Calculated properties

| compound | case | functional | remark | result |
|---|---|---|---|---|
| interstitial Cl in amorphous Ga-Zn oxide (Ga:Zn = 1:1) | at a site where it rests at charge -1 as a chloride ion, with Cl bonded to Zn at 2.26 Å, Zn at 2.38 Å, Ga at 2.67 Å, Fermi level at the conduction band minimum, against ½Cl2 | HSE06 (relaxed in HSE06) | a learned potential made the glass; not checked against measurements; one site in one model | energy required to form the defect in charge state -1 -0.84 eV |
| Ga2O3 (amorphous) | Ga atom (bonded to 4 O; 3.46 Å from the defect) at an O vacancy holding two H (charge 0; as two H on metals; the missing O was bonded to 3 Ga; nearest metals Ga at 1.8 Å, Ga at 1.8 Å, Ga at 2.5 Å, Ga at 3.1 Å and Ga at 3.5 Å) | LAK on r²SCAN geometries | such values missed their lab check; a learned potential made the glass | ⁷¹Ga NMR quadrupolar coupling parameter C_Q 14.3 MHz |
| amorphous phase of In-Ga-Zn-O with 1:3:2 cation stoichiometry | H atom (neighbours Ga at 1.65 Å (which has 4 O), Zn at 2.05 Å (4 O); nearest O at 2.65 and 2.68 Å) at interstitial H (charge -1; as H on metal; nearest metals Ga at 1.6 Å, Zn at 2.0 Å, Ga at 2.6 Å, Ga at 2.9 Å and Ga at 3.0 Å) | HSE06 on r²SCAN geometries | such values missed their lab check, which had only other elements; a learned potential made the glass; usually not the lowest form at this charge | C_Q (e²qQ/h) of ²H 0.055 MHz; asymmetry parameter η of the electric field gradient tensor 0.15 |
| OH-terminated amorphous HfO2 (6.7 OH nm⁻²) | C atom (bonded to 3 H and N; one of 8 alike) of intact adsorbed Zr(NMe2)4, adsorbed at a surface density of 0.84 × 10¹⁴ per cm² | r²SCAN+rVV10 | one small patch, and a learned potential made the glass; at best metastable, as a reacted form is lower; a bond of the surface opens | distance from C to its nearest bonded H neighbour 1.09 Å; d_max(C–H) 1.10 Å; bonded C–N distance 1.45 Å; vertical position with respect to the top non-H surface atom prior to adsorption 4.1 Å |
| substrate-free ZrO2 film 5 cation layers thick, cut parallel to the (-111) plane of the monoclinic P21/c crystal | each surface carrying 1 added H2O per 44 Å² | LDA on r²SCAN+rVV10 geometries | not checked against measurements; sensitive to the arrangement of H | magnitude of the vacuum-level step across the film 0.00 eV |
| methyl-terminated amorphous SiO2 with residual OH (2.8 Si-CH3 and 1.4 OH per nm²), a model of SiOCH | reaction O-H* + RuCp2 → O-Ru(C5H5)* + CpH (RuCp2 = bis(cyclopentadienyl)ruthenium), lateral cell area 1.45 nm², under 10 Pa of gas | transition-state theory on rev-vdW-DF2//r²SCAN+rVV10 | this method missed its lab check on sticking probabilities; a lower path may exist; one patch of a glass that a learned potential made; the slab may have a lower form | log₁₀ of the net reaction rate per surface site (s⁻¹) at 150 °C, side reactions ignored -18.5; log₁₀ of the net reaction rate per surface site (s⁻¹) at 250 °C, side reactions ignored -14.1; log₁₀ of the net reaction rate per surface site (s⁻¹) at 350 °C, side reactions ignored -11.3; log₁₀ of the net reaction rate per surface site (s⁻¹) at 450 °C, side reactions ignored -9.6 |
| amorphous InGaZnO4 quenched at 3 K/ps | O atom (bonded to 3 In; 3.71 Å from the defect) at interstitial H (charge -1; as a hydroxyl; nearest metals In at 2.5 Å, In at 2.5 Å, In at 2.7 Å, Zn at 2.8 Å and Zn at 2.8 Å) | LAK on r²SCAN geometries | such values missed their lab check; a learned potential made the glass; it may ionize in a larger cell; metals trap two of the electrons, and in HSE06 such forms are almost never as stable as charge +1; includes a lasting rearrangement of the glass | ¹⁷O quadrupolar coupling constant C_Q 3.19 MHz |
| one NO molecule on free-standing monolayer h-BN with a six-atom hole (one ring) whose 6 rim atoms each carry one H | - | rev-vdW-DF2 on r²SCAN+rVV10 geometries | r2SCAN+rVV10 missed its lab check on the few such cases measured; the molecule can also react with the sheet; partly strain, at r2SCAN+rVV10's lattice constant | energy at the top of the permeation barrier, measured from the gas-phase level 1.08 eV; activation energy for permeation from the physisorbed state 1.20 eV |
| Te-I | Cr interstitial defect | DD-RSH-CAM | - | shortest Cr–Te bond length, q = +2 2.76 Å; shortest Cr–Te bond length, q = +1 2.80 Å |
| gas-phase dissociative electron attachment e⁻ + SbH2(NMe2) → SbH(NMe2) + H⁻ | - | CCSD(T)//ωB97X-D3(BJ) | not checked against measurements | reaction threshold energy from thermochemistry at 0 K 1.94 eV |
| initially bare anatase TiO2(101), after adsorbing 5.2 HF per nm² | reaction HF(g) → HF(surface, split or whole), 1.16 nm² cell | rev-vdW-DF2//r²SCAN+rVV10 | not checked against measurements | average ΔE of reaction over the coverage range from zero to the present coverage -1.18 eV; ΔEr averaged over the coverage interval starting at 3.4 nm⁻² and ending at this coverage -1.21 eV |
| bare GaAs(110) | N atom (in C2H6N; bonded to 2 C, and to Ga of the surface) of the adsorbed product of the step SiMe3(NMe2) → SiMe3* + NMe2*, coverage 0.74 per nm² | r²SCAN ΔSCF on r²SCAN+rVV10 geometries | not checked against measurements; the product may have lower forms | ΔEB(N 1s) relative to N bound to one Si and 2 C in gaseous (CH3)3SiN(CH3)2 -1.65 eV; N 1s BE shift (initial-state only, vs. N bound to 2 C and Si in TMSDMA gas) 0.58 eV; relaxation contribution to the N 1s XPS chemical shift (referenced to N with 2 C and one Si as bonded neighbors in TMSDMA vapor) -2.23 eV |